First-principles data

We ran hybrid DFT (HSE06) on Hf2TiO6 (P42/mnm) and found that its volume per atom is 11.8 Å3/atom. We ran optB86b-vdW on orthorhombic Sc2Si (#62) and found that its volume per atom is 19.2 Å3/atom. When orthorhombic La2HfO5 (#62) is calculated with hybrid DFT (HSE06), the volume per atom is 16.3 Å3/atom. We ran r2SCAN+rVV10 on monoclinic ordered SiTe0.5Se0.5 (#6) and found that its volume per atom is 24.5 Å3/atom.